First-principles data

wurtzite-phase Al0.86Sc0.14N (0001) layer between two grounded N-terminated VN (111) contacts, monodomain ordered-alloy ferroelectric (zigzag minority-cation chains) 8 cation layers thick, B1 VN constrained to its in-plane lattice, abrupt interfaces | LDA on r2SCAN+rVV10 geometries (remark: the same calculation in r2SCAN+rVV10 missed its lab check; an electrode reconstructed; includes any change in the interface's bonding) | change in electron barrier height on polarisation reversal (pointing away from the electrode minus towards it) -0.14 eV
orthorhombic (Pca2_1) HfO2(001) ferroelectric capacitor with Ir(111) electrodes at zero bias, sharp-interface monodomain model, 8 cation planes, fcc Ir strained to the film's in-plane cell, cubic fluorite reference for P | RPBE on r2SCAN+rVV10 geometries (remark: the same calculation in r2SCAN+rVV10 missed its lab check; the electrode is strained by up to 6.4%; includes any change in the interface's bonding) | change in electron barrier height on polarisation reversal (pointing away from the electrode minus towards it) -0.31 eV